With r2SCAN, from the elastic constants, we obtain for half-Heusler NiTiGe [No. 216] a polycrystalline longitudinal sound velocity of 6.52 km/s, a shear-wave speed in the polycrystal of 3.75 km/s and a Debye characteristic temperature from elastic data of 504 K.

Calculations on RbAg3Se2 [C2/m] with r2SCAN+rVV10, from the elastic constants yield a polycrystalline longitudinal sound velocity of 2.96 km/s, a shear-wave speed in the polycrystal of 1.50 km/s and a Debye characteristic temperature from elastic data of 170 K.

With r2SCAN+rVV10, from the elastic constants, we obtain for CsNiCl3-type cesium cadmium bromide a polycrystalline longitudinal sound velocity of 2.30 km/s, a shear-wave speed in the polycrystal of 1.09 km/s and a Debye characteristic temperature from elastic data of 104 K.

Calculations on antifluorite dicalcium stannide with r2SCAN, from the elastic constants yield a polycrystalline longitudinal sound velocity of 4.57 km/s, a shear-wave speed in the polycrystal of 2.75 km/s and a Debye characteristic temperature from elastic data of 274 K.

With r2SCAN+rVV10, from the elastic constants, we obtain for the rubidium cadmium arsenide RbCdAs [No. 187] a polycrystalline longitudinal sound velocity of 3.41 km/s, a shear-wave speed in the polycrystal of 1.99 km/s and a Debye characteristic temperature from elastic data of 201 K.

With r2SCAN+rVV10, from the elastic constants, we obtain for MnCuSeI [No. 156] a polycrystalline longitudinal sound velocity of 2.75 km/s, a shear-wave speed in the polycrystal of 1.42 km/s and a Debye characteristic temperature from elastic data of 155 K.

Calculations on LiOH·2H₂O [No. 1] with r2SCAN+rVV10, from the elastic constants yield a polycrystalline longitudinal sound velocity of 6.13 km/s, a shear-wave speed in the polycrystal of 3.25 km/s and a Debye characteristic temperature from elastic data of 556 K.

Calculations on the rubidium thallium gold sulfide Rb₂TlAuS₂ [No. 15] with PBEsol, from the elastic constants yield a polycrystalline longitudinal sound velocity of 1.98 km/s, a shear-wave speed in the polycrystal of 0.75 km/s and a Debye characteristic temperature from elastic data of 82 K.